{"compound": "hexagonal Ag2 Ge3", "space_group": "P6_3/mmc, #194", "method": "DFT-PBEsol", "calculated band gap [eV]": 0.0}
{"compound": "monoclinic Cd2 O5 U1", "space_group": "C2/c, #15", "system": "+3% biaxial strain in the (001) plane, other dimensions held", "method": "DFT-r2SCAN", "calculated smallest direct gap [eV]": 2.243}
{"compound": "monoclinic Bi2 Sb1 Sc6 Te3", "space_group": "C2/m, #12", "method": "DFT-HSE06", "mean atomic volume [Å3/atom]": 26}
{"compound": "monoclinic Ba1 I4 V1", "space_group": "P2/m, #10", "system": "spins parallel", "method": "rev-vdW-DF2", "calculated band gap [eV]": 0.9}
{"compound": "rhombohedral Li1 Pt1 Sr2", "space_group": "R3m, #160", "system": "on the lattice of Sr2PtZn", "method": "DFT-r2SCAN", "calculated band gap [eV]": 0.0}
{"compound": "trigonal Al2 C2 Cr1 Ta3", "space_group": "P3m1, #156", "system": "+3% biaxial strain in the (0001) plane", "method": "DFT-r2SCAN", "a [angstrom]": 3.127, "lattice constant c [angstrom]": 13.19, "density [g/cc]": 10.00, "average nearest-neighbor distance [angstrom]": 2.287, "smallest first-neighbour distance of chromium [angstrom]": 2.024, "longest Cr bond length in the first coordination shell [angstrom]": 2.024}
{"compound": "rhombohedral As3 Ga5 N2", "space_group": "R3m, #160", "method": "DFT-PBEsol", "heat of formation [eV per atom]": -0.1}
{"compound": "tetragonal Ge1 Mn2 W1", "space_group": "P4/mmm, #123", "method": "PBEsol+DMFT", "max. long-lived d moment (PM state) [Bohr magnetons]": 0.244, "largest instantaneous d-shell magnetic moment [Bohr magnetons]": 1.918, "quasi-particle mass in units of the bare band mass": 1.329}
{"compound": "SnPb2S3", "space_group": "P-3m1", "method": "MACE-MPA-0 (machine-learned potential)", "isotropic shear modulus μ (Hill approximation) [GPa]": 23.69, "Young's modulus (Voigt–Reuss–Hill average) [GPa]": 61.53, "elastic stiffness coefficient c11 [GPa]": 81.87, "elastic stiffness coefficient c12 [GPa]": 30.91, "elastic stiffness coefficient c13 [GPa]": 41.22, "elastic stiffness coefficient c33 [GPa]": 67.79}
{"compound": "orthorhombic Fe1 Ir1 N4", "space_group": "P2_12_12, #18", "method": "PET-OMat-S (machine-learned potential)", "heat of formation [eV per atom]": 0.2}
{"compound": "CaIrO3-type Al2O3", "system": "at 3 GPa", "method": "DFT-HSE06", "calculated smallest direct gap [eV]": 6.683, "experiment": "Al2O3 (corundum, R-3c) at ambient pressure: band gap 9.1 eV (300 K, normal-incidence specular reflectance)"}
{"compound": "ZrNiGe", "space_group": "P4/nmm", "method": "optPBE-vdW", "density of states N(E) averaged over approximately EF ± 0.2 eV [states/eV per atom]": 0.510}
{"compound": "orthorhombic Cd1 S3 Sn2", "space_group": "Cmmm, #65", "method": "DFT-HSE06", "calculated band gap [eV]": 0.0}
{"compound": "Ba8Cu3Au3Zn2", "space_group": "Fmm2", "system": "Fmm2 order with 100% unlike pairs", "method": "DFT-r2SCAN", "heat of formation [eV per atom]": -0.3}
{"compound": "monoclinic Ge4 Sn1 Te5", "space_group": "Cm, #8", "method": "CHGNet 0.3.0 (machine-learned potential)", "remark": "doubtful", "mean atomic volume [Å3/atom]": 28}
{"compound": "orthorhombic Fe1 Ge1 Mn1", "space_group": "Pmmn, #59", "system": "at 6 GPa", "method": "DFT-r2SCAN", "mean atomic volume [Å3/atom]": 13}